{"formula": "vitreous Y2O3", "case": "one triplet O2 molecule", "xc": "r2SCAN+rVV10", "remark": "not checked against measurements; a learned potential made the glass; the search can miss sites where the gas takes an electron or reacts; for the intact gas, which may also react with the glass; may be too low, as a cell with no path isn't counted; in some cells the gas reacts beyond the saddle, or the gas is partly an ion, which semilocal DFT favours, or some of the gas's spin passes to the glass, or a lower path may be missing, or counted from a lower form of the glass, or the top is approximate, as no saddle converged, or one of the path's saddles is unconfirmed, so the barrier may be too low, or the barrier is only a lower bound for its path", "migration barrier from the lowest-energy site to the highest saddle point on the most favorable path through the glass, median across 3 simulation cells [eV]": 2.09, "zero-point-corrected migration barrier (maximum along the most favorable pathway through the glass, referenced to the deepest site, median of 3 simulation cells) [eV]": 2.11}
{"formula": "vitreous TiSi2O6", "case": "one NO molecule, at one cell's bottleneck, in a ring of 2 Ti, 4 Si and 6 O atoms, centred 1.88 Å from the nearest atom of the undisturbed glass, closest contact N to O 2.46 Å", "xc": "r2SCAN+rVV10", "remark": "not checked against measurements; a learned potential made the glass; the search can miss sites where the gas takes an electron or reacts; counted from a lower form of the glass", "diffusion activation energy ED (maximum along the most favourable pathway through the glass, measured from the most stable site) [eV]": 1.06}
{"formula": "vitreous WO3", "case": "one H2 molecule, single-cell bottleneck, center-to-nearest-atom distance 3.05 Å in the pristine glass, closest approach 3.07 Å between H and O", "xc": "r2SCAN+rVV10", "remark": "not checked against measurements; a learned potential made the glass; its cells are open ones, with large voids; a lower path may be missing; a structure isn't fully relaxed; the top is approximate, as no saddle converged", "diffusion activation energy ED (maximum along the most favourable pathway through the glass, measured from the most stable site) [eV]": 0.07}
{"formula": "amorphous La2Si2O7", "case": "one Kr atom, at one cell's bottleneck, centred 1.98 Å from the nearest atom of the undisturbed glass, closest contact Kr to O 2.78 Å", "xc": "r2SCAN+rVV10", "remark": "not checked against measurements; a learned potential made the glass; bonds of the glass change; the gas only turns or shifts at the saddle; a lower path may be missing; counted from a lower form of the glass", "diffusion activation energy ED (maximum along the most favourable pathway through the glass, measured from the most stable site) [eV]": 3.03}
{"formula": "vitreous GeSe2", "case": "one HCl molecule", "xc": "r2SCAN on r2SCAN+rVV10 geometries", "remark": "not checked against measurements; a learned potential made the glass; in some cells the gas only turns or shifts at the saddle, or the barrier is only a lower bound for its path, or a lower path may be missing, or counted from a lower form of the glass, or the top is approximate, as no saddle converged, or one of the path's saddles is unconfirmed, so the barrier may be too low", "migration barrier from the lowest-energy site to the highest saddle point on the most favorable path through the glass, median across 5 simulation cells [eV]": 0.87}